Simulation summary

[MS-B86bl] In4Al2NSb5 (Pm): atomic volume = 29.7 A^3/atom
[DFT (PBEsol)] PdPtNi8 (P4/m): PtNi4–PdNi4 mixing energy (I4/m endmembers as reference) = 0.276 meV atom⁻¹, Poisson's ratio (Voigt–Reuss–Hill average) = 0.318, longitudinal sound velocity vl (polycrystalline) = 5.623 km/s, polycrystalline shear wave velocity = 2.905 km/s, Debye characteristic temperature from elastic data = 430.7 K
[DFT (PBEsol)] WTiRuNi (Pmmm): bulk elastic modulus = 248 GPa
[DFT (LDA)] WMoIrRh (Pmmm): formation enthalpy = -0.27 eV atom⁻¹
[DFT (PBEsol)] Sc2SiTe (R-3m), +1% biaxial strain in the (10-10) plane (remark: without LO-TO splitting): top zone-centre optical mode = 321 cm⁻¹
[PET-OMAD-S (machine-learned potential)] BaCu2SnS2Se2 (C2) (remark: without LO-TO splitting): top zone-centre optical mode = 342 cm⁻¹
[hybrid DFT (HSE06)] Pt4S7Te (R3m): computed min. direct gap = 1.596 eV, directionally averaged hole effective mass (harmonic mean) = 1.063 m0, GH = 30.23 GPa, Hill-averaged Young's modulus = 77.47 GPa, elastic stiffness constant C11 = 100.7 GPa, elastic stiffness constant C12 = 37.08 GPa
[MACE-MPA-0 (machine-learned potential)] CaRuCuSi2 (I-4m2): elastic stiffness constant C44 = 63.33 GPa, Poisson's ratio (Voigt–Reuss–Hill average) = 0.297, longitudinal sound velocity vl (polycrystalline) = 5.787 km/s, polycrystalline shear wave velocity = 3.108 km/s, Debye characteristic temperature from elastic data = 404.6 K
[PET-MAD-S 1.6 (machine-learned potential)] Li5CuO2Te (P4/mmm): frequency of the lowest Γ-point optical mode (negative values denote imaginary frequencies) = -57.42 cm⁻¹
[hybrid DFT (HSE06)] Cr3Si (trichromium silicide) (Pm-3n), -3.6% biaxial strain in the (110) plane: DOS within ~0.2 eV of EF = 0.478 states/eV per atom, E(ε) − E(0) = 54.83 meV atom⁻¹, average in-plane stress (tensile positive) = -23.28 GPa
[DFT (r2SCAN)] MgYIn2O (P4/mmm): crystallographic density Dx = 5.437 g/cm^3, average nearest-neighbor distance = 2.554 Å, average distance d_avg from Y to the 2 nearest atoms = 2.244 Å, average distance d_avg from In to the 2 nearest atoms = 2.471 Å
[r²SCAN+D3(BJ)-ATM+SOC] La2HfZrGe2 (Immm): atomic volume = 24.9 A^3/atom